Computed values

r2SCAN gives a Ga atom (with a share of the trapped electrons; neighbours O at 1.84, 1.93 and 2.00 Å; nearest metal Zn at 2.55 Å; 1.54 Å from the defect) at an O vacancy (charge 0; the missing O was bonded to 2 Ga and 2 Zn; nearest metals Ga at 1.5 Å, Zn at 1.8 Å, Zn at 1.9 Å, Ga at 2.4 Å and Zn at 3.5 Å) in amorphous InGaZnO4 (cooled at 3 K/ps) (remark: a learned potential made the glass) a change in s-orbital occupation in the atomic sphere relative to the same atom in the defect-free structure of 0.09.
transition-state theory on optB88-vdW//r²SCAN+rVV10 gives the reaction MoOCl4 → MoOCl3* + Cl* on clean TiN(100) surface (1.16 nm² cell, gas at 10 Pa) (remark: r2SCAN+rVV10 missed its lab check on sticking probabilities; other bonds change too; the adsorbed molecule has a nearly broken bond; the product can fall back, so it assumes a further step that takes 1 s) a log10 of the site-normalized net reaction rate in s⁻¹ at 150 °C, with competing channels neglected of 3.8, a log10 of the site-normalized net reaction rate in s⁻¹ at 250 °C, with competing channels neglected of 3.2, a log10 of the site-normalized net reaction rate in s⁻¹ at 350 °C, with competing channels neglected of 2.7 and a log10 of the site-normalized net reaction rate in s⁻¹ at 450 °C, with competing channels neglected of 2.4.
rev-vdW-DF2 gives Ru(cyclo[CH2CHCHCHCHCH])(CO)3 adsorbed on Ru(0001) precovered with 10.1 O per nm² (1.59 nm² cell) a net Bader charge of the adsorbate of 0.34 e, a change in surface work function after adsorption of -1.21 eV and a highest harmonic wavenumber of the adsorbate of 3119 1/cm.
r2SCAN gives trigonal La₂O₃ in P3̄m1 (A-type structure, in shear on (0001) along [-12-10], other stresses relaxed) (remark: the structure may change to another form before the highest stress; the indices depend on the axes' setting, which may be turned 180° about c from the usual one) an energy increase ΔE relative to the unsheared crystal at 45.5% shear strain of 199.2 meV per atom and an energy increase ΔE relative to the unsheared crystal at 49% shear strain of 219.3 meV per atom.
r²SCAN-D4/SMD//B3LYP-D4 predicts that hydrolysis of the Hf–N bond by liquid water in the Hf(OH)₃-NH₂ cluster model of an oxidized hafnium nitride surface (3 further explicit waters, in pure water, hydrolysis) (remark: this method missed its lab check; the change with temperature is unreliable; the metal has fewer neighbors than in many solids, so may react far more easily than its film; the metal may hold too few waters; ωB97M-V's barriers on metals are below measured ones) has a log10 of the pseudo-first-order Eyring rate constant per bond in s⁻¹ at 80 °C in pure water of 5.2 and a log10 of the pseudo-first-order Eyring rate constant per bond in s⁻¹ at 160 °C in pure water of 6.5.
HSE06 predicts that Lu-doped polar orthorhombic Hf₀.₅Zr₀.₅O₂ (Pca2₁) with Lu on 18.8% of cation sites and charge-compensating vacancies on 4.69% of O sites (stress-free, one quasi-random Hf13Zr13Lu6O61 cell, single domain, axis 1 the long one and 3 along the polarization as counted from fluorite) (remark: not checked against measurements; the polar phase is strongly distorted) has a piezoelectric strain coefficient d33 of -0.3 pm/V, a piezoelectric strain coefficient d31 of 0.3 pm/V, a piezoelectric strain coefficient d32 of -1.4 pm/V, a piezoelectric strain coefficient d15 of 2.7 pm/V, a piezoelectric strain coefficient d24 of 9.6 pm/V and an effective piezoelectric coefficient d33,f of a clamped film along c of -0.68 pm/V.
CCSD(T)//ωB97X-D3(BJ) gives the gas-phase dissociative ionization e⁻ + RhI → Rh + I⁺ + 2 e⁻ (remark: not checked against measurements; includes a large, rough spin-orbit shift; a ground state's spin is unsure; an atom's spin-orbit lowering may be too small) a thermodynamic threshold energy at 0 K of 12.83 eV.
transition-state theory on r²SCAN+rVV10 predicts that the reaction O-H* + MoO2Cl2 → O-MoO2Cl* + HCl at a full inhibitor layer of 1-octanethiol (bound by OctSH + OH* → C8H17S* + H2O; 4.5 per nm²) on amorphous Al₂O₃ surface with an OH density of 7.2 nm⁻² (1.11 nm² cell, gas at 10 Pa) (remark: not checked against measurements; an unconfirmed saddle; one patch of a glass that a learned potential made; the separated products may be too high; the slab has a lower form; with estimated vibrations) has a log10 of the site-normalized net reaction rate in s⁻¹ at 250 °C, with competing channels neglected of -13.3, a log10 of the site-normalized net reaction rate in s⁻¹ at 400 °C, with competing channels neglected of -10.4 and a log10 of the site-normalized net reaction rate in s⁻¹ at 550 °C, with competing channels neglected of -8.5.
a mean-field microkinetic model on r²SCAN+rVV10//rev-vdW-DF2 (worse than guessing on published processes) predicts that thermal ALD of IrSi on Si-terminated IrSi(011) (axes b < a < c) from Ir(C2H4)2Cp, then SiH4, then H2 (doses: 10 Pa for 2 s then 100 Pa for 10 s then 100 Pa for 10 s, with 5 s purges) (remark: this model missed its lab check; growth from the precursor alone may be false; the model has no sink for the precursor's carbon, so any that stays limits growth; no growth of IrSi; that may be false, as this functional puts deposition too far uphill; not yet steady) has a net Ir atom uptake per ALD cycle at 100 °C of 0.00 atoms/nm² and a net Si atom uptake per ALD cycle at 100 °C of 0.00 atoms/nm².
scalar-relativistic r²SCAN gives a two-atom system of uncharged N and Te in free space (lowest electronic state found) an energy separation of the two lowest-lying electronic configurations found at an internuclear distance of 0.4 Å of 0.57 eV, an energy separation of the two lowest-lying electronic configurations found at an internuclear distance of 0.6 Å of 0.65 eV, an energy separation of the two lowest-lying electronic configurations found at an internuclear distance of 0.7 Å of 0.56 eV, an energy separation of the two lowest-lying electronic configurations found at an internuclear distance of 0.8 Å of 0.36 eV and an energy separation of the two lowest-lying electronic configurations found at an internuclear distance of 1 Å of 0.28 eV.
ωB97M-V/SMD//B3LYP-D4 with 12 explicit outer waters predicts that aqueous [Cr(C3H4N2)(OH)(H2O)4]²⁺ (octahedral, quartet, ligand bound by 1 ring N, protonated at ring N; ligand, in any protonation state: imidazole) has a summed IAO partial charge of the outer waters of 0.54 e.
transition-state theory on r²SCAN+rVV10 (no better than guessing on published processes) predicts that the initial uptake of Mo(CO)6 after the inhibitor CF3COOH (100 Pa; a full layer wherever it stays) on clean molybdenum (110) versus OH-terminated amorphous SiO₂ (4.1 OH/nm²) (precursor at 10 Pa) (remark: this method missed its lab check on sticking probabilities; first steps on ideal surfaces, not a film's selectivity; one patch of a glass that a learned potential made; the limits are for a further step that takes 1 s or no time; the slab has a lower form; this approach missed its lab check on selectivity; uptake on Mo(110) is rough) has a lower bound on log10 of the ratio of uptake rates, Mo(110) to SiO₂, at 150 °C of -8.9, a lower bound on log10 of the ratio of uptake rates, Mo(110) to SiO₂, at 250 °C of -10.0, an upper bound on log10 of the uptake-rate ratio, Mo(110) to SiO₂, at 150 °C of -4.4 and an upper bound on log10 of the uptake-rate ratio, Mo(110) to SiO₂, at 250 °C of -4.2.
r²SCAN with semicore states gives an O atom (bonded to 2 In and 2 Zn at 1.94 to 2.20 Å) in amorphous mixed oxide of indium, gallium and zinc in the atomic proportions 2:1:1 (defect-free, quenched sample 6) (remark: such values missed their lab check; a learned potential made the glass) a ¹⁷O quadrupole coupling constant (C_Q) of 0.91 MHz.
r²SCAN + Boltzmann transport predicts that a (100)-oriented CsCl-type RuAl surface ending in a layer of Al and carrying one C adatom per simulation cell (142 Å² surface cell) (remark: this method missed its lab check on pure metals; a wider cell would probably scatter more) has a drift-momentum loss fraction 1 − p on electron scattering (specular = 0) of 0.231, a slope of film resistivity versus inverse thickness per surface, thick-film limit of 1.93 μΩ cm nm, an effective diffuse-scattering area per defect of 31.0 Å² and a Δ(ρt)/nd with nd in nm⁻² (clean surface as reference) of 2.58 μΩ cm nm.
HSE06 on r²SCAN geometries predicts that a Zn atom (with a share of the trapped electrons; neighbours O at 2.01, 2.01 and 2.12 Å; nearest metal Zn at 2.44 Å; 4.29 Å from the defect) at interstitial H (charge -1; as a hydroxyl; nearest metals Zn at 2.2 Å, Zn at 2.4 Å, Zn at 2.4 Å, In at 2.6 Å and Zn at 2.7 Å) in amorphous InZnO_x (In/Zn = 1/3) (remark: such values missed their lab check; a learned potential made the glass; it may ionize in a larger cell; metals trap two of the electrons, and in HSE06 such forms are almost never as stable as charge +1; includes a lasting rearrangement of the glass) has a ⁶⁷Zn quadrupolar coupling constant C_Q of -20.0 MHz and an electric field gradient asymmetry parameter of 0.19.
HSE06 gives N substituting for O together with added H near the amorphous SiO₂/amorphous InGaZnO₄ interface (structural model 2) (1.5 Å into the amorphous InGaZnO4 from interface 1) (remark: one site in one model; the passivant doesn't stay bonded at the defect; a nearby site is lower; a lower state of another sort isn't counted; includes a wider rearrangement of the stack; an unsure charge correction; its depth differs with its charge; not checked against measurements) a detachment energy of hydrogen as a free atom when the Fermi level lies at midgap of amorphous InGaZnO₄ of 4.61 eV.
RPBE//r²SCAN+rVV10 predicts that the reaction Hf* + TMEDA(g) → Hf(TMEDA)* (TMEDA = tetramethylethylenediamine) at the added Hf atom (originally bonded to 6 F) on HfF₄(100) surface with one added formula unit of HfF₄ (1.52 nm² cell) (remark: not checked against measurements) has a reaction energy ΔE for taking up the ligand of -0.51 eV.
optB86b-vdW on r²SCAN geometries predicts that vacancy-mediated Co diffusion in cubic Ir in Fm3̄m (on Ir's site, paired with a vacancy of Ir) (remark: not checked against measurements) has a migration barrier in all three dimensions of 2.29 eV, a highest transition-state energy among the impurity hops, referenced to the ground-state impurity–vacancy complex of 1.50 eV and a vacancy–solute binding energy, positive for attraction of -0.03 eV.
r²SCAN+rVV10 predicts that Si(111), with one H on each top Si atom, after adsorbing 10.4 H per nm² (1.15 nm² cell) (remark: a rebuilt layer, which a real surface needn't reach) has a Bader charge before modification (mean), lifted surface Si bonded to 1 added H of 0.33 e, a mean Bader charge on the modified surface, lifted Si bonded to 1 added H of 1.01 e, a pre-modification mean bond distance of intact back bonds to Si for lifted surface Si coordinated by 1 added H of 2.346 Å and a mean Si–Si back-bond length after modification (intact bonds, lifted surface Si bound to 1 added H) of 2.337 Å.
B2GP-PLYP-D3(BJ)//ωB97X-D3(BJ) gives the gas-phase dissociative electron attachment e⁻ + MnOCl2 → MnOCl⁻ + Cl (remark: not checked against measurements; the double hybrid and the other functionals disagree; spin-contaminated) a thermodynamic threshold energy at 0 K of -0.53 eV.
RPBE//rev-vdW-DF2 gives the CuAl₂(001) surface reaction C₂H₂* → CHC* + H* (θ phase, Al-terminated slab, 13.7 at./nm² of preadsorbed O) (1.46 nm² cell) (remark: the surface itself rearranges; the layer rearranges into a lower form than its reference; an adsorbed state may be short-lived; the layer has a lower arrangement that the search missed; counts from the reactant's rearranged layer; may include a further rebuilding of the surface) a forward activation barrier from the adsorbed reactant of 2.25 eV.
r²SCAN+rVV10 gives (cyclopentadienyl)trimethoxohafnium adsorbed on a full inhibitor layer of acetylacetone (enol) (bound by Hacac → C5H7O2* + ½ H2; 2.7 per nm²) on bare W(110) (1.48 nm² cell) a shortest Hf–H distance between the molecule and an inhibitor (Hf in the molecule, H in the inhibitor) of 2.91 Å, a h(Hf) of the precursor above the uppermost heavy atom of the unperturbed layer of 3.4 Å and a Q_Bader(adsorbate) of 0.00 e.
ωB97M-V//ωB97X-D3(BJ) predicts that gaseous SiMe2(OMe) (name: methoxodimethylsilicon) (remark: not checked against measurements) has an ionisation energy (vertical) of 7.07 eV, an adiabatic ionization potential of 5.83 eV, an EA_v of 0.36 eV, an AEA of 1.03 eV and an anion VDE of 1.59 eV.
r²SCAN+rVV10 gives wurtzite Al₀.₇₅Sc₀.₂₅N with 8.33% Zn and 8.33% Si on the cation sublattice (stress-free, one quasi-random Al28Sc12Si4Zn4N48 cell) an average Born dynamical charge of Al transverse to the c axis of 2.62 e, a mean Z*33 of Al (3 ∥ c) of 2.74 e, an average Born dynamical charge of Si transverse to the c axis of 3.22 e, a mean Z*33 of Si (3 ∥ c) of 3.32 e, an average Born dynamical charge of Sc transverse to the c axis of 3.03 e and a mean Z*33 of Sc (3 ∥ c) of 3.32 e.